Formula, Case, Functional, Remark, Shift in electron barrier height (positive if the EWF increases) [eV]
interstitial F in a stack of monoclinic HfO2(010) between TiN(001) electrodes, "2.3 Å inside the electrode from interface 1, 9.4×10¹³ per cm²", DFT-r2SCAN, one site in one model; the defect moves or rebonds away from this site; only its sign was checked against measurements, -0.01
Al on Mo's site in a stack of amorphous Al2O3 between Mo(110) electrodes, "in the electrode's outer plane at interface 1, at a site bonded to 3 Al + 10 Mo, 8.9×10¹³ per cm²", DFT-r2SCAN, one site in one model; only its sign was checked against measurements, -0.21
substitutional O at the N site in an amorphous HfO2 stack between TaN(001) electrodes, "in the electrode, 4.5 Å from interface 1, coordinated by 6 Ta, 8.0×10¹³ cm⁻²", DFT-r2SCAN, one site in one model; only its sign was checked against measurements, 0.02
interstitial O in a W(001)/orthorhombic Hf0.5Zr0.5O2/W(001) stack, "distance to the outermost electrode plane 1.9 Å, interface 1, sheet density 7.5×10¹³ cm⁻²", LAK, one site in one model; only its sign was checked against measurements, -0.05